Formula  Symmetry  Theory  Density of states within about 0.4 eV of the Fermi level [states/eV per atom]
MgTi2Sn  P4/mmm  HSE  0.649